Calculated properties

A random distribution of interstitial oxygen in Rh (elemental rhodium) (space group Fm3̄m, cubic) (defect-to-lattice-site ratio 5.8:100) was studied in LDA on PBEsol geometries, where its density of states at the Fermi level equals 1.3 states/(eV atom).
Randomly placed Ir vacancies in IrSi (space group Pnma) (6.0 per 100 lattice sites, or 12% of the Ir sites) was studied in r2SCAN on PBEsol geometries, where its density of states at the Fermi level equals 0.27 states/(eV atom).
Within PBEsol on rescaled r2SCAN geometries, a free-standing 1.83 nm thick (111) film of TiN (space group Fm-3m) (15 atomic layers, both faces Ti-terminated) is found to have a density of states at the Fermi level of 0.417 states/(eV atom).
Within PBEsol on rescaled r2SCAN geometries, an unsupported nanowire of diameter 0.92 nm with its axis along [100], made of Cu (copper) (space group Fm3̄m, cubic) (21 atoms per period) is found to have a density of states at the Fermi level of 0.424 states/(eV atom).